Crystal; System; Theory; Remark; Result
the reaction SiHOH* → OH* + SiH* on Ru(0001); -; harmonic transition-state theory on optB88-vdW//rev-vdW-DF2; "the same calculation in rev-vdW-DF2 missed its lab check on barriers; a bond is so stretched that an adsorbate may be little more than its pieces; the barrier may be far too high, as the path may not begin at the reactant's lowest pose"; "log10 of the forward rate constant in s⁻¹ (200 °C) -2.1; log10 of the forward rate constant in s⁻¹ (300 °C) 0.4; log10 of the forward rate constant in s⁻¹ (400 °C) 2.1"
wurtzite Ga0.75Sc0.25N with Y on 16.7% of the cation sites; stress-free, one quasi-random Ga28Sc12Y8N48 cell; DFT (LDA); not checked against measurements; "lattice constant a 3.363 Å; lattice constant c 5.132 Å"
the reactant complex of the gas-phase ligand exchange Si(CH3)3(N(CH3)2) + AlCl3 → SiCl(CH3)3 + Al(N(CH3)2)Cl2; singlet; ωB97X-D3(BJ); -; "Si-N distance (bond that the reaction breaks) 1.84 Å; Si-N Mayer bond order (bond that the reaction breaks) 0.79; Al-Cl distance (bond that the reaction breaks) 2.12 Å; Al-Cl Mayer bond order (bond that the reaction breaks) 1.10; Si-Cl distance (bond that the reaction forms) 3.66 Å; Si-Cl Mayer bond order (bond that the reaction forms) 0.03"
aqueous conversion of [Zn(C2H3O2)(OH)(H2O)3] (trigonal bipyramidal, singlet, ligand bound by 1 carboxyl O) to [Zn(C2H3O2)(OH)(H2O)2] (tetrahedral, singlet, ligand bound by 1 carboxyl O); "balanced by liquid water; ligand, in any protonation state: acetate"; ωB97M-V/SMD//B3LYP-D4 with 12 explicit outer waters and a learned potential's vibrations; "not checked against measurements; unsure by about 10 kJ/mol"; standard Gibbs energy change at 25 °C 13.0 kJ/mol
amorphous ternary oxide containing gallium and zinc in a mole ratio of 5 to 1; "Ga atom (neighbours O at 1.82, 1.91 and 1.96 Å; nearest metal Ga at 3.10 Å; 2.02 Å from the defect) with the most spin in its sphere at an O vacancy holding one H (charge 0; as H on metal; the missing O was bonded to 3 Ga; nearest metals Ga at 1.8 Å, Ga at 2.0 Å, Ga at 2.1 Å, Ga at 3.2 Å and Ga at 3.4 Å)"; LAK on r2SCAN geometries; "not checked against measurements; a learned potential made the glass; it may ionize in a larger cell; the isotropic part lacks core polarization; this form is never the stable one in HSE06"; "isotropic ⁶⁹Ga hyperfine coupling 4760 MHz; principal ⁶⁹Ga hyperfine value (smallest in size) 4687 MHz; principal ⁶⁹Ga hyperfine value (middle in size) 4689 MHz; principal ⁶⁹Ga hyperfine value (largest in size) 4906 MHz"
O-deficient, La-doped monoclinic Hf0.5Zr0.5O2 (P21/c), 6.25% of cation sites holding La and 1.56% of O sites empty for charge neutrality; clamped to the polar phase's (001) plane at +3% biaxial strain, in its own lowest orientation, one quasi-random Hf15Zr15La2O63 cell; r2SCAN+rVV10; -; "mean Born effective charge of La 4.31 e; mean Born effective charge of Hf 5.15 e; mean Born effective charge of Zr 5.22 e; mean Born effective charge of O -2.61 e"
Ru monomer on a monolayer of Pt strained pseudomorphically to W(110); -; r2SCAN+rVV10; the added element's arrangement is assumed; "distance to the nearest Pt atom (at its lowest site) 2.53 Å; height above the clean surface's outermost atom (at its lowest site) 1.83 Å; Bader charge (at its lowest site) 0.32 e; magnitude of its Hirshfeld spin moment (at its lowest site) 2.68 μB"
cleavage of hydrogen from surface-bound (CH3)3CNH2, with (CH3)3CNH and H both staying adsorbed, on TaSi2(10-12) terminated by silicon; -; r2SCAN+rVV10//rev-vdW-DF2; not checked against measurements; reaction energy (each species adsorbed separately) -0.80 eV